With PBEsol, we obtain for a neutral Co vacancy in WMoIr3Co3 in P-6m2 (24-atom cell) a density of states within about 0.4 eV of the Fermi level of 0.791 states/eV per atom, a spin polarisation near the Fermi level of -0.09 % and a largest spin moment on one atom of 0.509 μB.

Calculations on a P$_{Sc}$ (q = 0) center (15-fold site) in hexagonal Sc$_2$Ni$_{12}$P$_7$ in P$\bar{6}$ (42-site supercell) with HISS yield a density of states within about 0.4 eV of the Fermi level of 0.318 states/eV per atom.